{"formula": "a free-standing (112) film of 8 cation layers cut from tetragonal (P42/nmc) HfO2", "case": "indexed on a 3.6 × 3.6 × 5.2 Å cell, with 4 H2O taken up on each face per 36 Å² cell", "xc": "r2SCAN+rVV10", "remark": "not checked against measurements; it may have no barrier to the lower form; only metastable", "surface stress along the cell's 5.04 Å edge (positive if tensile) [N/m]": 1.26, "surface stress perpendicular to the cell's 5.04 Å edge (positive if tensile) [N/m]": 0.66, "magnitude of the shear surface stress along the cell's 5.04 Å edge [N/m]": 0.00}